Benchmark for Cs3Gd2Br9 (R-3c)

Lattice constant c
- measured: 19.39 Å (Cs3Tl2Cl9 type, Guinier powder diffraction)
- calculated, PBE+U: 20.18 Å

Lattice constant a
- measured: 13.721 Å (Cs3Tl2Cl9 type, Guinier powder diffraction)
- calculated, PBE+U: 14.03 Å